Simulation summary

| crystal | space group | functional | remark | electron mean free path in the a direction at 295 K, as the ρλ product over the electron-phonon resistivity [nm] | b-axis electron mean free path at 295 K, ρλ/ρph [nm] | electron mean free path λ along c at 295 K, from the ρλ product and the phonon-limited resistivity [nm] | current-weighted average electronic mean free path in the a direction at 295 K [nm] | current-weighted electron MFP along b at 295 K [nm] | c-axis electron mean free path at 295 K (current-weighted average) [nm] |
|---|---|---|---|---|---|---|---|---|---|
| CaAg2 | Imma | PBEsol + Boltzmann transport | the same calculation in r2SCAN missed its lab check | 21.9 | 18.7 | 20.3 | 22.8 | 20.3 | 20.9 |